DFT results

Crystal & System & Theory & Remark & BE(Zn 2p3/2) relative to E_vac of the surface prior to adsorption (single-line experimental calibration) [eV] \\
\hline
bare wurtzite ZnO(10-10) & surface Zn atom (bonded to 3 O, and to S of the adsorbate; 0.1 Å above the adsorbate-free surface's top heavy atom; Zn-O 1.91 to 2.01 Å, Zn-adsorbate S 2.43 Å) beside reacted H2S (split into SH (on Zn) and H (on O)), coverage 0.75 per nm² & HSE06 ΔSCF on r2SCAN+rVV10 geometries & its lab check passed, but had no case like this; its calibration, in a metal, may not carry over; other products may be lower & 1026.35 \\